Task: estimate the MEAM (force field) result for MnFeCo$_2$Ni$_4$ [No. 25] (+2% uniaxial strain along [100], other dimensions held).
Answer: E(ε) − E(0) 3.490 meV atom⁻¹ and uniaxial stress (+ tensile, − compressive) 4.883 GPa

Task: estimate the SevenNet-l3i5 (machine-learned potential) result for a sheet of WSeTe (+0.8% biaxial strain in its plane).
Answer: E(ε) − E(0) 1.581 meV atom⁻¹ and mean normal membrane stress (tension positive) 0.917 N/m

Q: What does SevenNet-l3i5 (machine-learned potential) give for B2 ruthenium aluminide [No. 221] (-2.4% uniaxial strain along [001])?
A: The E(ε) − E(0) is 6.159 meV atom⁻¹ and the uniaxial stress (+ tensile, − compressive) is -6.105 GPa.

Task: estimate the Vashishta (force field) result for 8H-silicon carbide (+0.5% uniaxial strain along [1-100]).
Answer: E(ε) − E(0) 0.267 meV atom⁻¹ and uniaxial stress (+ tensile, − compressive) 1.659 GPa

Q: What does PBE give for Co$_3$Sn$_2$ [No. 166] (+1.5% biaxial strain in the (0001) plane) (remark: doubtful)?
A: The E(ε) − E(0) is 4.828 meV atom⁻¹ and the mean in-plane stress σ$_∥$ (positive = tensile) is 3.255 GPa.

Task: estimate the PET-OMat-S (machine-learned potential) result for YSc$_6$N$_7$ [No. 166] (-1.5% biaxial strain in the (0001) plane).
Answer: E(ε) − E(0) 7.608 meV atom⁻¹ and mean in-plane stress σ$_∥$ (positive = tensile) -6.936 GPa

Q: What does SevenNet-l3i5 (machine-learned potential) give for TiTa$_2$NbC$_4$ [No. 8] (-3% biaxial strain in the (010) plane)?
A: The E(ε) − E(0) is 38.09 meV atom⁻¹ and the mean in-plane stress σ$_∥$ (positive = tensile) is -19.28 GPa.

Task: estimate the WC result for MgZnO$_2$ [No. 160] (+1% biaxial strain in the (0001) plane).
Answer: E(ε) − E(0) 1.878 meV atom⁻¹ and mean in-plane stress σ$_∥$ (positive = tensile) 2.351 GPa

Q: What does GFN1-xTB (tight binding) give for Sn$_2$GeSi [No. 6] (+2.4% shear strain between [010] and [100])?
A: The E(ε) − E(0) is -1.503 meV atom⁻¹ and the shear stress is 0.273 GPa.

Q: What does Tersoff (force field) give for zinc oxide (-3% biaxial strain in the (0001) plane)?
A: The E(ε) − E(0) is 15.21 meV atom⁻¹ and the mean in-plane stress σ$_∥$ (positive = tensile) is -6.824 GPa.

Q: What does PET-OMat-S (machine-learned potential) give for γ-triphosphorus pentanitride (-2.4% biaxial strain in the (001) plane)?
A: The E(ε) − E(0) is 18.91 meV atom⁻¹ and the mean in-plane stress σ$_∥$ (positive = tensile) is -13.62 GPa.

Q: What does PBEsol give for OsRuAl4 [C2/m] (+1.2% shear strain between [010] and [100])?
A: The E(ε) − E(0) is 1.122 meV atom⁻¹ and the shear stress is 2.171 GPa.

Q: What does PBEsol give for W$_2$MoSi$_6$ [No. 21] (+4.5% uniaxial strain along [100], other dimensions held)?
A: The E(ε) − E(0) is 33.11 meV atom⁻¹ and the uniaxial stress (+ tensile, − compressive) is 16.73 GPa.

Q: What does PET-OMAD-S (machine-learned potential) give for Ga$_3$PO$_7$ [No. 160] (+2% biaxial strain in the (0001) plane)?
A: The E(ε) − E(0) is 6.280 meV atom⁻¹ and the mean in-plane stress σ$_∥$ (positive = tensile) is 4.436 GPa.

Q: What does SevenNet-l3i5+D3(BJ) (machine-learned potential) give for Ba$_2$Zr$_2$Ti$_3$O$_{12}$ [No. 148] (+1.5% uniaxial strain along [11-20])?
A: The E(ε) − E(0) is 1.598 meV atom⁻¹ and the uniaxial stress (+ tensile, − compressive) is 2.664 GPa.

Task: estimate the SevenNet-l3i5 (machine-learned potential) result for K$_8$LiAlP$_4$ [No. 12] (+1.5% biaxial strain in the (010) plane).
Answer: E(ε) − E(0) 1.294 meV atom⁻¹ and mean in-plane stress σ$_∥$ (positive = tensile) 0.364 GPa

Q: What does PBEsol give for Li3N [P6/mmm] (+1.5% biaxial strain in the (10-10) plane)?
A: The E(ε) − E(0) is 1.598 meV atom⁻¹ and the mean in-plane stress σ$_∥$ (positive = tensile) is 1.981 GPa.

Q: What does PET-OMat-S (machine-learned potential) give for Li2CuTeS3I [Cm] (+1% biaxial strain in the (010) plane)?
A: The E(ε) − E(0) is 0.816 meV atom⁻¹ and the mean in-plane stress σ$_∥$ (positive = tensile) is 0.519 GPa.

Q: What does PET-OMAD-S+D3(BJ) (machine-learned potential) give for AgBiI4 [Imma] (+3% shear strain between [100] and [001])?
A: The E(ε) − E(0) is 0.886 meV atom⁻¹ and the shear stress is 0.282 GPa.

Task: estimate the MACE-MPA-0 (machine-learned potential) result for SrIn$_2$As$_2$ [No. 194] (-3.6% uniaxial strain along [11-20]).
Answer: E(ε) − E(0) 8.050 meV atom⁻¹ and uniaxial stress (+ tensile, − compressive) -2.458 GPa

Q: What does r2SCAN give for LaLuCO [No. 160] (-1.5% uniaxial strain along [0001])?
A: The E(ε) − E(0) is 2.137 meV atom⁻¹ and the uniaxial stress (+ tensile, − compressive) is -2.503 GPa.

Q: What does rigid-ion Morse (force field) give for SnSi$_3$O$_8$ [No. 12] (-3% uniaxial strain along [010])?
A: The E(ε) − E(0) is 10.19 meV atom⁻¹ and the uniaxial stress (+ tensile, − compressive) is -12.33 GPa.

Q: What does PET-MAD-S 1.6 (machine-learned potential) give for Hf$_2$Ti$_2$AlN$_3$ [No. 194] (+2% biaxial strain in the (0001) plane)?
A: The E(ε) − E(0) is 9.838 meV atom⁻¹ and the mean in-plane stress σ$_∥$ (positive = tensile) is 6.155 GPa.

Task: estimate the PBEsol result for CdMg$_4$O$_5$ [No. 119] (-0.8% biaxial strain in the (001) plane).
Answer: E(ε) − E(0) 0.431 meV atom⁻¹ and mean in-plane stress σ$_∥$ (positive = tensile) -0.635 GPa

Task: estimate the PET-OMat-S (machine-learned potential) result for NiAuSn6Bi2 [C2] (-2.25% biaxial strain in the (010) plane, other dimensions held).
Answer: E(ε) − E(0) 11.34 meV atom⁻¹ and mean in-plane stress σ$_∥$ (positive = tensile) -3.324 GPa

Task: estimate the rigid-ion Morse (force field) result for MgCaO2 [R-3m] (-2% biaxial strain in the (11-20) plane).
Answer: E(ε) − E(0) 6.931 meV atom⁻¹ and mean in-plane stress σ$_∥$ (positive = tensile) -4.907 GPa

Q: What does PET-OMat-S+D3(BJ) (machine-learned potential) give for GeTi$_3$O$_8$ [No. 149] (-3% uniaxial strain along [0001])?
A: The E(ε) − E(0) is 4.348 meV atom⁻¹ and the uniaxial stress (+ tensile, − compressive) is -2.034 GPa.

Task: estimate the PET-OMat-S (machine-learned potential) result for CFTS [No. 42] (+4.5% biaxial strain in the (100) plane).
Answer: E(ε) − E(0) 28.18 meV atom⁻¹ and mean in-plane stress σ$_∥$ (positive = tensile) 4.700 GPa

Q: What does MACE-MPA-0 (machine-learned potential) give for TiIrCo2 [P4/mmm] (+0.5% biaxial strain in the (110) plane)?
A: The E(ε) − E(0) is 0.734 meV atom⁻¹ and the mean in-plane stress σ$_∥$ (positive = tensile) is 1.824 GPa.

Task: estimate the LDA result for FeSi-type RuSi [P213] (+1.5% uniaxial strain along [001]).
Answer: E(ε) − E(0) 1.707 meV atom⁻¹ and uniaxial stress (+ tensile, − compressive) 2.824 GPa

Task: estimate the r2SCAN result for Ba$_3$Sn$_2$ [No. 96] (-0.5% uniaxial strain along [001]).
Answer: E(ε) − E(0) 0.189 meV atom⁻¹ and uniaxial stress (+ tensile, − compressive) -0.235 GPa

Q: What does PET-MAD-S 1.6+D3(BJ) (machine-learned potential) give for Sn2S3Se [P3m1] (-0.5% biaxial strain in the (0001) plane)?
A: The E(ε) − E(0) is 0.580 meV atom⁻¹ and the mean in-plane stress σ$_∥$ (positive = tensile) is -0.789 GPa.